Computed values

| crystal | symmetry | method | remark | result |
|---|---|---|---|---|
| BaSrNiWO6 | F-43m, No. 216 | r2SCAN+U | without scattering by spins | lattice thermal conductivity along the a axis at 300 K from the Boltzmann transport equation with r2SCAN+U 2.22 W m-1 K-1; lattice contribution to the thermal conductivity along b at 300 K (Peierls–Boltzmann equation, r2SCAN with a Hubbard U correction) 2.22 W m-1 K-1; κL along c at 300 K (r2SCAN+U, phonon BTE) 2.22 W m-1 K-1; phonon thermal conductivity κph in the direction where it is highest, from the Boltzmann equation with r2SCAN+U at 300 K 2.22 W m-1 K-1; average lattice thermal conductivity of the isotopically pure crystal at 300 K (BTE, r2SCAN+U) 2.24 W m-1 K-1 |
| RbCuO2 | Cmcm, No. 63 | r2SCAN+U | - | lattice thermal conductivity along the a axis at 300 K from the Boltzmann transport equation with r2SCAN+U 1.60 W m-1 K-1; lattice contribution to the thermal conductivity along b at 300 K (Peierls–Boltzmann equation, r2SCAN with a Hubbard U correction) 2.24 W m-1 K-1; κL along c at 300 K (r2SCAN+U, phonon BTE) 12.49 W m-1 K-1; phonon thermal conductivity κph in the direction where it is highest, from the Boltzmann equation with r2SCAN+U at 300 K 12.49 W m-1 K-1; r2SCAN+U BTE phonon MFP at 50% thermal conductivity accumulation at 300 K 9.0 nm; average lattice thermal conductivity of the isotopically pure crystal at 300 K (BTE, r2SCAN+U) 5.53 W m-1 K-1 |
| MoSi2O6 | C2/c, No. 15 | r2SCAN+U | without scattering by spins | lattice thermal conductivity along the a axis at 300 K from the Boltzmann transport equation with r2SCAN+U 4.25 W m-1 K-1; lattice contribution to the thermal conductivity along b at 300 K (Peierls–Boltzmann equation, r2SCAN with a Hubbard U correction) 3.41 W m-1 K-1; κL along c at 300 K (r2SCAN+U, phonon BTE) 6.20 W m-1 K-1; phonon thermal conductivity κph in the direction where it is highest, from the Boltzmann equation with r2SCAN+U at 300 K 6.32 W m-1 K-1; average lattice thermal conductivity of the isotopically pure crystal at 300 K (BTE, r2SCAN+U) 4.68 W m-1 K-1 |
| Ba4CaMn2MoO12 | R3m | r2SCAN+U | without scattering by spins | lattice thermal conductivity along the a axis at 300 K from the Boltzmann transport equation with r2SCAN+U 1.20 W m-1 K-1; lattice contribution to the thermal conductivity along b at 300 K (Peierls–Boltzmann equation, r2SCAN with a Hubbard U correction) 1.20 W m-1 K-1; κL along c at 300 K (r2SCAN+U, phonon BTE) 1.23 W m-1 K-1; phonon thermal conductivity κph in the direction where it is highest, from the Boltzmann equation with r2SCAN+U at 300 K 1.23 W m-1 K-1; average lattice thermal conductivity of the isotopically pure crystal at 300 K (BTE, r2SCAN+U) 1.22 W m-1 K-1 |